Ba$_{2}$SnTe$_{3}$ (C2/c), neutral vacant Ba site (VBa) / r2SCAN+rVV10 / change in net magnetic moment per vacancy 0.00 μ_B
HfVN$_{2}$ (P6$_{3}$/mmc), neutral vacant N site (Va$_{\mathrm{N}}$) / r²SCAN / change in net magnetic moment per vacancy 0.78 μ_B
Li$_{2}$CoTi$_{4}$O$_{4}$(AsO$_{4}$)$_{4}$ (P1), neutral vacant O site (VO) / r2SCAN+U / change in net magnetic moment per vacancy 0.00 μ_B
sulvanite Cu3VS4 (P-43m), neutral Cu vacancy / r²SCAN / change in net magnetic moment per vacancy 0.00 μ_B
La$_{2}$FeGaO$_{6}$ (P2$_{1}$/c), neutral vacant La site (VLa) / r²SCAN / change in net magnetic moment per vacancy 1 μ_B
lithium nickel silicate (Li$_{2}$NiSiO$_{4}$) (Pmn2$_{1}$), neutral vacant Ni site (VNi) / r2SCAN+U / change in net magnetic moment per vacancy 2 μ_B
LiMn$_{3}$O$_{6}$ (Cm), neutral vacant O site (VO) / r²SCAN / change in net magnetic moment per vacancy 0.00 μ_B
stannite copper zinc germanium sulfide (I-42m), neutral vacant Cu site (VCu) / r²SCAN / change in net magnetic moment per vacancy 0.00 μ_B
BaAg$_{2}$ (P6/mmm), neutral vacant Ba site (VBa) / r²SCAN / change in net magnetic moment per vacancy 0.00 μ_B
TbFe2GeN (Cmcm), neutral N vacancy / r²SCAN (remark: 4f moments left out) / change in net magnetic moment per vacancy 0.00 μ_B
BiSb$_{3}$Te$_{6}$ (R3m), neutral vacant Te site (VTe) / r2SCAN+rVV10 / change in net magnetic moment per vacancy 0.00 μ_B
Y$_{2}$Ir$_{3}$Al (R-3m), neutral vacant Y site (VY) / r²SCAN / change in net magnetic moment per vacancy 0.00 μ_B